Computed values

According to PBE0-D3(BJ)//ωB97X-D3(BJ), the product complex of the gas-phase protolysis MnCp2 + CH3OH → Mn(CH3O)Cp + CpH (sextet) (remark: not checked against measurements; a ground state's spin is unsure) has an enthalpy minus the summed enthalpies of the isolated reactants, all at 298 K of 9.2 kJ/mol. According to r2SCAN+rVV10 on rev-vdW-DF2 geometries, an ordered monolayer of the carboxylic acid C9H18O2 (R-COOH → RCOO* + ½ H2, R = octyl) on Nb(110) (clean surface) (3.72 molecules/nm², 2 per cell) (remark: this kind of calculation missed its lab check; such changes were mostly too negative; a carboxylate has bent over, and binds through its carbon too) has a ΔΦ of -1.17 eV. According to HSE06 on r2SCAN geometries, a Zn atom (bonded to 4 O; 2.43 Å from the defect) at interstitial H (charge +1; as a hydroxyl; nearest metals Zn at 2.4 Å, In at 2.6 Å, In at 2.7 Å, In at 2.7 Å and Zn at 3.0 Å) in amorphous InZnO_x (In/Zn = 2/1) (remark: such values missed their lab check; a learned potential made the glass; includes a lasting rearrangement of the glass) has a zinc-67 quadrupolar coupling C_Q of -14.9 MHz. At the r²SCAN level, an O atom (neighbours In at 2.03 Å (which has 4 O), Ga at 2.12 Å (4 O), In at 2.15 Å (6 O), In at 2.28 Å (5 O); 2.33 Å from the defect) at an O vacancy holding one H (charge +1; as H on metal; the missing O was bonded to 1 In, 1 Ga and 1 Zn; nearest metals Ga at 1.8 Å, Zn at 1.9 Å, In at 2.3 Å, Ga at 3.2 Å and Ga at 3.5 Å) in amorphous In-Ga-Zn oxide (In:Ga:Zn = 3:2:1) (remark: such values missed their lab check; a learned potential made the glass) shows a ¹⁷O QCC (C_Q) of -2.07 MHz and an electric-field-gradient (EFG) asymmetry η of 0.69. At the DD-PBE0 on HSE06 geometries level, Sc_{Zr} in monoclinic zirconia in P2_1/c (charge +1, spin 1, about C1 symmetry, nucleus: O with 3 Zr at 2.06 to 2.14 Å, 2.73 Å from the atom with the most spin) (remark: a lower, rearranged state exists) shows a Fermi contact hyperfine coupling a_iso of ¹⁷O of -2.16 MHz, a ¹⁷O dipolar hyperfine coupling T (A∥ = a_iso + 2T) of -3.65 MHz, an e²qQ/h for ¹⁷O of 0.78 MHz and a local spin population from Voronoi analysis of 0.040 electrons. According to harmonic transition-state theory on RPBE//rev-vdW-DF2, the reaction HCOOH* → HCO* + OH* on Rh(211) precovered with 1.7 (MeCp) per nm² (surface cell area 1.78 nm²) (remark: the layer rearranges into a lower form than its reference; the layer has a lower arrangement that the search missed) has a log10 of the reverse rate constant in s⁻¹ at 300 °C, per site at unit coverages of 3.6. According to BEEF-vdW + harmonic transition-state theory on rescaled rev-vdW-DF2 geometries and vibrations, diffusion of O toward the bulk at the stepped Ru(10-15) surface (O coverage 4.9 nm⁻² (5 per cell), least strongly bound atom, lowest-energy adsorption site → lowest-energy subsurface site (depth ≤ 2.15 Å), others stay on the surface) (remark: not checked against measurements) has a common logarithm of the first-order rate constant (s⁻¹) at 200 °C of -8.8, a common logarithm of the first-order rate constant (s⁻¹) at 300 °C of -5.0 and a common logarithm of the first-order rate constant (s⁻¹) at 400 °C of -2.3. At the ωB97M(2) with measured sublimation enthalpies and rev-vdW-DF2's formation energy of the solid level, the reaction CoCp2(g) + 2 SiH4(g) → CoSi2(s) + 2 CpH(g) + 3 H2(g) (remark: the same calculation in ωB97M-V missed its lab check) shows a reaction enthalpy at 298 K of -0.82 eV. According to HSE06 on r2SCAN geometries, an O atom (bonded to 4 In; 3.53 Å from the defect) at interstitial H (charge -1; as H on metal; nearest metals Zn at 1.7 Å, In at 1.9 Å, Zn at 2.9 Å, Zn at 3.3 Å and Zn at 3.4 Å) in amorphous In-Zn oxide (In:Zn = 1:1) (remark: such values missed their lab check; a learned potential made the glass; usually not the lowest form at this charge; includes a lasting rearrangement of the glass) has a ¹⁷O QCC (C_Q) of 2.85 MHz. According to transition-state theory on HSE06-D3(BJ)//r2SCAN+rVV10, the reaction O-H* + O-SiH(NMe2)2* → (O)2SiH(NMe2)* + HNMe2 (later ligand exchange; following O-H* + SiH(NMe2)3 → O-SiH(NMe2)2* + HNMe2; the grafted Si is bonded to one O of the surface) on hydroxylated monoclinic HfO2(-111), with 2.3 terminal OH and 2.3 bridging OH per nm² (1.31 nm² cell) (remark: r2SCAN+rVV10 missed its lab check on barriers; a higher saddle may lie on the way; other bonds change too) has a decadic logarithm of the unimolecular rate constant in s⁻¹ for barrier crossing at 100 °C of 2.0, a decadic logarithm of the unimolecular rate constant in s⁻¹ for barrier crossing at 200 °C of 4.5, a decadic logarithm of the unimolecular rate constant in s⁻¹ for barrier crossing at 300 °C of 6.1 and a decadic logarithm of the unimolecular rate constant in s⁻¹ for barrier crossing at 400 °C of 7.3. According to r2SCAN ΔSCF on r2SCAN+rVV10 geometries, a C atom (bonded to 3 H and N; C-N 1.52 Å) of intact adsorbed SiMe3(NMe2) on AlN(0001) surface with three F atoms per four surface Al atoms (adsorbate coverage of 1.00 per nm²) (remark: its lab check passed, but had no case like this; the slab has an unscreened polarization field; the slab's own field lowers the top's lines by roughly 0.55 eV against the substrate's; a bond of the surface opens) has a C 1s core-level binding energy (CLBE, from the surface's pre-adsorption vacuum level, aligned to one measured peak) of 290.90 eV. According to rev-vdW-DF2, the reaction Ti(CH3)2Cp2(g) + 2 SiH3CH3(g) → TiSi2(s) + 2 CpH(g) + 4 CH4(g) (remark: this method missed its lab check, putting depositions too far uphill) has a reaction energy from total electronic energies of -2.02 eV, a Gibbs free energy of reaction at 200 °C and 1 bar partial pressure of each gas of -3.54 eV, a Gibbs free energy of reaction at 300 °C and 1 bar partial pressure of each gas of -3.90 eV and a Gibbs free energy of reaction at 400 °C and 1 bar partial pressure of each gas of -4.25 eV.